Calculated properties

r2SCAN+rVV10 predicts that a substitutional In impurity at the Sb site (In<sub>Sb</sub>) in tetragonal TiNb<sub>2</sub>Sb (space group P4<sub>2</sub>/mmc) (1/8 substitution) has a substitution energy of 1.25 eV.

r2SCAN predicts that a substitutional In impurity at the Ge site (In<sub>Ge</sub>) in monoclinic ordered Sn<sub>0.4</sub>Ge<sub>0.2</sub>Si<sub>0.4</sub> (space group C2/m) (1/6 substitution) has a substitution energy of 0.64 eV.

rev-vdW-DF2 gives a substitutional Hf impurity at the Co site (Hf<sub>Co</sub>) in B2 CoGa (space group Pm-3m) (1/16 substitution) (remark: doubtful: it includes the strain energy of another functional's geometry) a substitution energy of 1.14 eV.

LDA gives Ir substituting for Hg in HgO (space group P3221) (1 in 12) (remark: doubtful: it includes the strain energy of another functional's geometry) a substitution energy of 1.91 eV.

PBEsol predicts that N substituting for C in SnSi3CGe3 (space group Pmm2) (1 in 4) has a substitution energy of -1.73 eV.

PBEsol gives a substitutional In impurity at the Si site (In<sub>Si</sub>) in tetragonal ordered ZrSiTe<sub>0.5</sub>Se<sub>0.5</sub> (space group P4mm) (1/8 substitution) (remark: doubtful: it relaxed to a cell whose proportions differ from the given one's by over 8%) a substitution energy of 1.46 eV.

PBEsol predicts that a substitutional In impurity at the Zn site (In<sub>Zn</sub>) in tetragonal Zr<sub>3</sub>Zn<sub>4</sub>Se (space group I4/mcm) (1/16 substitution) has a substitution energy of 0.39 eV.

HSE06 predicts that a substitutional Pd impurity at the Co site (Pd<sub>Co</sub>) in orthorhombic TiTaRuCo (space group Pmmm) (1/8 substitution) (remark: doubtful: it includes the strain energy of another functional's geometry) has a substitution energy of 0.64 eV.

r2SCAN predicts that Zn substituting for Ag (site 3 of 4) in Ag7Al (space group Pmmm) (1 in 28) (remark: doubtful) has a substitution energy of -0.01 eV.

r2SCAN+SOC predicts that a substitutional As impurity at the S site (As<sub>S</sub>) (site 4 of 4) in monoclinic ordered In<sub>1.5</sub>Ga<sub>0.5</sub>S<sub>2</sub>Te (space group Cm) (1/12 substitution) (remark: doubtful: it includes the strain energy of another functional's geometry) has a substitution energy of 1.63 eV.

BLYP gives a substitutional Hf impurity at the Zr site (Hf<sub>Zr</sub>) in cubic MgZrRhIn (space group F-43m) (1/16 substitution) (remark: doubtful: it includes the strain energy of another functional's geometry) a substitution energy of 0.26 eV.

PET-OMAD-S (machine-learned potential) predicts that a substitutional Sb impurity at the Si site (Sb<sub>Si</sub>) (site 4 of 4) in tetragonal NbW<sub>3</sub>Si<sub>8</sub> (space group P4/mmm) (1/32 substitution) has a substitution energy of 1.68 eV.

PBEsol predicts that a substitutional Sn impurity at the Al site (Sn<sub>Al</sub>) in tetragonal SrTiPt<sub>2</sub>Al (space group I-4m2) (1/5 substitution) has a substitution energy of 0.42 eV.

r2SCAN+D3(BJ)-ATM+SOC predicts that Cl substituting for Te in ZrTe (space group P-6m2) (1 in 18) (remark: doubtful: it includes the strain energy of another functional's geometry) has a substitution energy of 0.62 eV.

HSE06+D3(BJ) predicts that a substitutional As impurity at the S site (As<sub>S</sub>) (site 2 of 3) in trigonal Hf<sub>3</sub>Sn<sub>2</sub>S<sub>3</sub>Se<sub>7</sub> (space group P3m1) (1/9 substitution) (remark: doubtful: it includes the strain energy of another functional's geometry) has a substitution energy of 3.08 eV.

r2SCAN predicts that a substitutional Ge impurity at the C site (Ge<sub>C</sub>) (site 2 of 2) in monoclinic Hf<sub>4</sub>Ti<sub>2</sub>Al<sub>3</sub>C<sub>3</sub> (space group C2/c) (1/6 substitution) has a substitution energy of 3.52 eV.

HSE06 predicts that Sn substituting for Ga (next to 2 Al and 3 Ga) in LaGa6Al (space group P4/mmm) (1 in 24) has a substitution energy of 0.59 eV.

PET-OMat-S (machine-learned potential) gives a substitutional Ga impurity at the Mg site (Ga<sub>Mg</sub>) in orthorhombic KMgTlSiTe<sub>4</sub> (space group I222) (1/4 substitution) a substitution energy of 1.22 eV.

PBEsol gives Bi substituting for Te (next to 1 Cd and 5 Pb) in Pb5CdSe3Te3 (space group P1) (1 in 6) a substitution energy of 1.47 eV.

r2SCAN gives Al substituting for Ge in chalcopyrite CdGeAs2 (space group I-42d) (1 in 10) a substitution energy of -0.52 eV.

HSE06 predicts that a substitutional Sb impurity at the Si site (Sb<sub>Si</sub>) (site 2 of 2) in monoclinic Pt<sub>4</sub>Ni<sub>2</sub>GeSi<sub>2</sub> (space group Pm) (1/8 substitution) has a substitution energy of 1.97 eV.

HSE06 gives a substitutional Sb impurity at the Te site (Sb<sub>Te</sub>) (site 2 of 2) in orthorhombic ordered BaSe<sub>0.25</sub>Te<sub>0.75</sub> (space group Pmmm) (1/12 substitution) a substitution energy of 2.72 eV.

SevenNet-0 (machine-learned potential) gives a substitutional Pt impurity at the Co site (Pt<sub>Co</sub>) (site 1 of 2) in monoclinic Fe<sub>5</sub>Co<sub>3</sub>B<sub>8</sub> (space group Cm) (1/6 substitution) a substitution energy of 1.65 eV.

PET-OMAD-S (machine-learned potential) predicts that Cl substituting for S (site 2 of 7) in TiSn3S7Te (space group P3m1) (1 in 21) (remark: doubtful: it includes the strain energy of another functional's geometry) has a substitution energy of -0.33 eV.